First-principles data

AM05 predicts that Ti3Ag4 (I4/mmm) has a density of electronic states g(E) within roughly 0.2 eV on either side of the Fermi level of 0.598 states/eV per atom, a spin polarization near the Fermi level of 7.49 % and a largest on-site spin moment of 0.472 μ_B.
r2SCAN+SOC predicts that Mg3Ca (P63/mmc) has a density of electronic states g(E) within roughly 0.2 eV on either side of the Fermi level of 0.563 states/eV per atom.
HISS predicts that NbWSSe3 (P3m1) (8 GPa) has a density of electronic states g(E) within roughly 0.2 eV on either side of the Fermi level of 0.340 states/eV per atom.
rVV10 gives Zr2TiTe6 (C2/m) a density of electronic states g(E) within roughly 0.2 eV on either side of the Fermi level of 0.370 states/eV per atom, a Hill shear modulus of 18.65 GPa, an aggregate Young's modulus Y (VRH) of 46.55 GPa and a Poisson's ratio from the Hill-averaged bulk and shear moduli of 0.248.
AM05 predicts that SnSi3 (Cmcm) has a density of electronic states g(E) within roughly 0.2 eV on either side of the Fermi level of 0.142 states/eV per atom.
SOGGA11 gives Cu2ZrP2 (P-3m1) a density of electronic states g(E) within roughly 0.2 eV on either side of the Fermi level of 0.136 states/eV per atom.
DFT (r2SCAN) gives Cu3AlS4 (I-42m) (+2.25% [001] uniaxial strain) a density of electronic states g(E) within roughly 0.2 eV on either side of the Fermi level of 0.686 states/eV per atom, an E_strain of 1.407 meV atom⁻¹ and a uniaxial tensile stress (negative in compression) of 1.232 GPa.
DFT (LDA) predicts that Sc2S (P-3m1) has a density of electronic states g(E) within roughly 0.2 eV on either side of the Fermi level of 1.053 states/eV per atom and an average vF of 2.044 10⁵ m/s.
SCAN+rVV10 gives Ti3Zn2Ga (P4/mmm) a density of electronic states g(E) within roughly 0.2 eV on either side of the Fermi level of 0.879 states/eV per atom.
DFT-PBEsol predicts that Sc4AuGa3 (P4/mmm) has a density of electronic states g(E) within roughly 0.2 eV on either side of the Fermi level of 0.714 states/eV per atom, a Hill shear modulus of 32.58 GPa, an aggregate Young's modulus Y (VRH) of 87.42 GPa, an elastic stiffness coefficient c11 of 155.3 GPa, an elastic stiffness coefficient c12 of 29.83 GPa and an elastic stiffness coefficient c13 of 88.13 GPa.
DFT-PBEsol predicts that SnGe (R-3m) (under biaxial strain of -1% in the (0001) plane) has a density of electronic states g(E) within roughly 0.2 eV on either side of the Fermi level of 0.183 states/eV per atom, an average vF of 5.670 10⁵ m/s, an E_strain of 1.895 meV atom⁻¹ and an average in-plane stress (tensile positive) of -0.975 GPa.
HSE03 predicts that Rh2Cu3 (R-3m) (under biaxial strain of +1% in the (0001) plane) has a density of electronic states g(E) within roughly 0.2 eV on either side of the Fermi level of 0.667 states/eV per atom, an E_strain of 2.680 meV atom⁻¹ and an average in-plane stress (tensile positive) of 3.254 GPa.
DFT (r2SCAN) gives Ti6N (P-31m) a density of electronic states g(E) within roughly 0.2 eV on either side of the Fermi level of 0.725 states/eV per atom.
HSEsol predicts that HfPt5 (Cmmm) has a density of electronic states g(E) within roughly 0.2 eV on either side of the Fermi level of 0.494 states/eV per atom.
rVV10 gives PtMo2S3Se3 (P3m1) a density of electronic states g(E) within roughly 0.2 eV on either side of the Fermi level of 0.309 states/eV per atom, a Hill shear modulus of 27.78 GPa, an aggregate Young's modulus Y (VRH) of 69.68 GPa, an elastic stiffness coefficient c11 of 134.1 GPa, an elastic stiffness coefficient c12 of 30.09 GPa and an elastic stiffness coefficient c13 of 26.31 GPa.
HISS gives TaTiMo2 (Cmmm) a density of electronic states g(E) within roughly 0.2 eV on either side of the Fermi level of 0.834 states/eV per atom and an average vF of 4.439 10⁵ m/s.
r2SCAN+rVV10 predicts that Pd2Cu2InSn (I4mm) (under biaxial strain of -0.8% in the (110) plane) has a density of electronic states g(E) within roughly 0.2 eV on either side of the Fermi level of 0.395 states/eV per atom, an E_strain of 1.474 meV atom⁻¹ and an average in-plane stress (tensile positive) of -1.641 GPa.
HISS predicts that ScNi (Pm-3m) has a density of electronic states g(E) within roughly 0.2 eV on either side of the Fermi level of 0.453 states/eV per atom and an average vF of 8.917 10⁵ m/s.
rSCAN predicts that CaPdBi (F-43m) has a density of electronic states g(E) within roughly 0.2 eV on either side of the Fermi level of 0.684 states/eV per atom and an average vF of 4.965 10⁵ m/s.
DFT (LDA) gives Ta5Ru (C2/m) a density of electronic states g(E) within roughly 0.2 eV on either side of the Fermi level of 0.684 states/eV per atom.
MS-PBEl predicts that TaMoVCrC2 (P4mm) (+2% uniaxial strain along [110]) has a density of electronic states g(E) within roughly 0.2 eV on either side of the Fermi level of 0.507 states/eV per atom, an E_strain of 7.752 meV atom⁻¹ and a uniaxial tensile stress (negative in compression) of 10.63 GPa.
r2SCAN+SOC predicts that MgZrCd (P4/nmm) has a density of electronic states g(E) within roughly 0.2 eV on either side of the Fermi level of 0.552 states/eV per atom.
DFT (r2SCAN) predicts that Cu4AgIn (Cmmm) has a density of electronic states g(E) within roughly 0.2 eV on either side of the Fermi level of 0.301 states/eV per atom.
MS-PBEl predicts that rock-salt TaC (Fm-3m) has a density of electronic states g(E) within roughly 0.2 eV on either side of the Fermi level of 0.302 states/eV per atom and an average vF of 9.860 10⁵ m/s.